| Formula | Space group | Theory | Result |
|---|---|---|---|
| ErPdP | Pnma | DFT-r2SCAN | absorption of a small sphere in water (400 to 700 nm) 9.8 μm²/μm³; absorption of a small sphere in water (700 to 1350 nm) 2.7 μm²/μm³ |
| LaPdCd | P-62m | DFT-r2SCAN | absorption of a small sphere in water (400 to 700 nm) 22 μm²/μm³; absorption of a small sphere in water (700 to 1350 nm) 6.3 μm²/μm³ |
| Sr<sub>3</sub>Al<sub>2</sub>O<sub>5</sub>Cl<sub>2</sub> | No. 19 | DFT-r2SCAN | shear modulus 38.6 GPa; Young's modulus 101 GPa; Poisson ratio 0.31; density 3.71 g/cm³; hydrostatic bulk modulus 86.4 GPa; universal anisotropy index 0.03 |
| MgZrZn<sub>17</sub> | No. 160 | DFT-r2SCAN | unscreened plasma energy of free electrons 3.87 eV; least unscreened plasma energy over polarisations 3.79 eV; lowest plasmon 12.67 eV; plasmonic quality −ε1/ε2 at 633 nm 0.02; sunlight absorbed by an opaque piece 32 %; daylight through a 10 nm film 11 % |